Computed values

Y₄As₃Te [Pmmm, no. 47], I atom occupying a Te lattice site, substituted fraction x = 1/4 | DFT (PBEsol) (remark: doubtful) | substitution energy 0.8 eV
CaSc4Zn5 [P4/mmm], (110) surface, 9.5 Å film | DFT (PBEsol) | surface energy 1.3 J/m²
Pt₂FeTi, film, in (100) orientation,, approximately 8 Å in thickness, {110}-oriented with respect to the parent tetragonal axes | DFT (r2SCAN) (remark: doubtful) | density of states within about 0.2 eV of the Fermi level 0.690 states/eV per atom | spin polarisation near the Fermi level -52.67 % | largest spin moment on one atom 3.241 μB
GaTi₄GeN₂ [P-6m2, no. 187], Zn atom occupying a Ga lattice site, substituted fraction x = 1/4 | v2-sregTM | density of states within about 0.4 eV of the Fermi level 0.482 states/eV per atom
GaIn₈Pt₃ [Pm-3m, no. 221], neutral Ga-on-Pt antisite, 24-atom supercell, elemental reference states | rMS-RPBEl (remark: doubtful: it includes the strain energy of another functional's geometry) | formation energy 1.6 eV
CoRu₅(10-10) surface [R32, no. 155], 4.0 Å slab | DFT (r2SCAN) | mean distance to the nearest neighbour 2.460 Å | distance between the film's outermost nuclei 2.570 Å | shortest distance between two atoms 2.403 Å
ZnBaSi(11-20) surface [P6₃/mmc, no. 194], 6.4 Å slab | DFT (r2SCAN) | mean distance to the nearest neighbour 2.693 Å | distance between the film's outermost nuclei 4.649 Å | shortest distance between two atoms 2.345 Å
Ga₃Ti₅(101) surface [I4/mcm, no. 140], 8.9 Å slab | DFT (r2SCAN) | calculated band gap 0.0 eV